DFT results

## monoclinic HfSSe (No. 12), freestanding sheet, thickness of 2 layers
PBE+D3(BJ) results
CBM depth below vacuum: 5.17 eV

## trigonal CrMnSb2 (No. 164), substitutional vanadium impurity at the chromium site, doped with 25% vanadium
PBE results
lattice constant a: 4.049 Å
c: 5.750 Å
mean distance between the dopant and its 8 nearest neighbours: 2.778 Å
volume change per atom: 0.663 %

## orthorhombic BaSrHf2O6 (No. 44)
HSE06 results
calculated widest gap in the density of states around EF: 5.421 eV
calculated electronic gap between occupied and empty levels: 5.421 eV

## tetragonal CrZrN2 (No. 123)
PBE results
mean density of states in a window of roughly ±0.2 eV centred on EF: 0.349 states/eV per atom
⟨vF⟩: 5.833 10⁵ m/s
near-EF spin polarization: 16.02 %
highest spin moment of any atom: 2.692 μ_B

## cotunnite-type CaH2
HSE06 results
calculated minimum vertical band gap: 4.946 eV

## orthorhombic Pd2Al(010) surface (No. 62), 8.2-Å-thick slab
PBE results
average distance from each atom to its closest neighbor: 2.521 Å
film thickness (nucleus to nucleus): 6.132 Å
shortest interatomic distance d_min: 2.485 Å

## In3AlP4 (Amm2)
r2SCAN results
volume per atom: 24.3 Å3/atom

## rhombohedral Ti3NbCN3 (No. 160), substitutional oxygen impurity at the nitrogen site (site 2 of 3), doped with 16.7% oxygen
PBE results
lattice constant a: 3.056 Å
c: 30.00 Å
mean distance between the dopant and its 6 nearest neighbours: 2.217 Å
volume change per atom: 0.607 %

## AuCu3-type YIn3(111) surface, 5.3-Å-thick slab
rVV10 results
mean density of states in a window of roughly ±0.2 eV centred on EF: 0.818 states/eV per atom

## rhombohedral MgCdSn2O6 (No. 146)
PBEsol results
mean high-frequency relative permittivity: 4.372
n∞ (orientational average): 2.091

## triclinic W9Ga2Si16 (No. 1), far configuration
r²SCAN+SOC results
remark: doubtful: it includes the strain energy of another functional's geometry
binding energy Eb of the defect pair (negative for attraction): 0.143 eV

## beta-GaS (P63/mmc), sheet, 1 layer
PBE results
remark: doubtful: it includes the strain energy of another functional's geometry
enthalpy of formation: -0.65 eV atom⁻¹

## trigonal CSi2(10-10) surface (No. 164), 8.3-Å-thick slab
PBEsol results
mean density of states in a window of roughly ±0.2 eV centred on EF: 0.262 states/eV per atom

## monoclinic Ga3Al2P3As2 (No. 8)
GFN1-xTB (tight binding) results
compression modulus: 62 GPa

## GaLuO3 (Cm), neutral Ga vacancy (4-fold site), 30-atom cell, from the pure elements
PBEsol results
remark: doubtful
E_f: 8.36 eV

## hexagonal CaPdPb (No. 189), substitutional gold impurity at the palladium site (next to 3 Ca and 6 Pb), doped with 11.1% gold
PBEsol results
mean density of states in a window of roughly ±0.4 eV centred on EF: 0.474 states/eV per atom

## As2Sb2Se3Te3 (Cm), sheet, 2 layers
LDA results
calculated electronic band gap: 0.19 eV

## hexagonal HfWN2 (No. 187)
PET-OMat-S (machine-learned potential) results
modulus of rigidity (Hill average): 190.1 GPa
Young's modulus (Voigt–Reuss–Hill average): 472.6 GPa
elastic constant C11: 561.0 GPa
elastic constant C12: 146.6 GPa
elastic constant C13: 185.6 GPa
elastic constant C33: 608.5 GPa

## MnFe2 (P-3m1)
MEAM (force field) results
volume per atom: 11.9 Å3/atom

## orthorhombic Ni3Sn (No. 59)
r2SCAN results
mean density of states in a window of roughly ±0.4 eV centred on EF: 0.753 states/eV per atom

## trigonal AgNiSn2(10-10) surface (No. 164), 10.8-Å-thick slab
WC results
remark: doubtful: the k-mesh, or the interpolation on it, may be too coarse
mean density of states in a window of roughly ±0.2 eV centred on EF: 0.638 states/eV per atom

## Zr2CN (R-3m), Ti substituting for Zr, 1 in 14
SevenNet-0 (machine-learned potential) results
energy of substitution: 0.32 eV

## epsilon-Fe3N, substitutional boron impurity at the nitrogen site, doped with 16.7% boron
PBE results
lattice constant a: 4.668 Å
c: 4.323 Å
mean distance between the dopant and its 6 nearest neighbours: 1.975 Å
volume change per atom: 0.753 %

## cubic AuAgZn2 (No. 225), neutral missing zinc atom, relative to the pure elements, supercell of 32 atoms
PET-OMat-S (machine-learned potential) results
E_f: 0.51 eV

## HfGe2SiO8 (Cmmm)
PBEsol results
lattice constant a: 6.223 Å
lattice parameter b: 6.394 Å
c: 5.880 Å

## MnFeTe2 (P-3m1)
MACE-MPA-0 (machine-learned potential) results
enthalpy of formation: -0.02 eV atom⁻¹

## orthorhombic HfTiNi2Sn2 (No. 31)
PBE results
calculated minimum vertical band gap: 0.418 eV

## trigonal InGa5P5As (No. 156)
SevenNet-0+D3(BJ) (machine-learned potential) results
compression modulus: 73 GPa

## SnSiGe2 (P3m1), Ga substituting for Sn, 1 in 9
LDA results
remark: doubtful
energy of substitution: -0.18 eV

## rhombohedral Y2AlGaO6 (No. 148)
SevenNet-0 (machine-learned potential) results
Γ-point frequency of the computational cell's topmost phonon branch: 695.8 cm^-1

## orthorhombic SrCa2F6(110) surface (No. 71), 6.5-Å-thick slab
PBE+D3(BJ) results
CBM depth below vacuum: 1.34 eV

## trigonal VSiC2(11-20) surface (No. 156), 7.8-Å-thick slab
LDA results
remark: doubtful: the gap is so narrow that the bands may be crossed or inverted
calculated minimum vertical band gap: 0.048 eV